According to DFT (r2SCAN), H_i in a-InGaZnO4 (charge state -1, OH group bound to Ga (1.98 Å) and In (2.14 Å) through O, H···O distance to the next O 1.82 Å) (remark: a learned potential made the glass; this method's wavenumbers just missed their lab check) has a harmonic O-H stretching frequency of 3274 1/cm, a d_O-H of 0.988 Å and a Bader charge of H of 0.62 e.